Computed values

ZrNbMoS₅ in Cm by r2SCAN+rVV10 → volume 19 Å³ per atom
MnAl in P4₂/mmc by DFT (r2SCAN) → volume 14 Å³ per atom
B3 BeS by DFT (r2SCAN) → volume 14 Å³ per atom
YPaIr in Pnma by DFT (r2SCAN) → volume 24 Å³ per atom
GeSiON2 in Cm by DFT (r2SCAN) → volume 13 Å³ per atom
Ti₂MnAl in Fm3̄m by DFT (r2SCAN) → volume 15 Å³ per atom
NiSnTe3 in C2/m by r2SCAN+rVV10 → volume 27 Å³ per atom
K₁₀MgSc₈GeS₂₀ in P2 by hybrid DFT (HSE06) → volume 23 Å³ per atom